At the r²SCAN with half a core hole level, an O atom (of a hydroxyl; neighbours Zn at 2.05 Å (which has 5 O), In at 2.21 Å (5 O), In at 2.37 Å (6 O); H at 0.981 Å; 0.98 Å from the defect) at interstitial H (charge +1; as a hydroxyl; nearest metals In at 2.6 Å, In at 2.6 Å, Zn at 2.8 Å, In at 2.8 Å and Zn at 3.0 Å) in low-density a-InGaZnO4 (ρ = 4.75 g/cm³) (spectral broadening 1 eV, measured ZnO peak used as the energy calibration standard) (remark: such values missed their lab check; a learned potential made the glass) shows an onset of the O K-edge absorption (where the cross-section reaches 0.25 Mb) of 533.25 eV, a centroid of the O K-edge absorption (over 528 to 548 eV) of 539.89 eV, a peak energy of the O K-edge absorption (1st of 3 peaks) of 536.5 eV, a peak energy of the O K-edge absorption (2nd of 3 peaks) of 539.5 eV and a peak energy of the O K-edge absorption (3rd of 3 peaks) of 545.8 eV.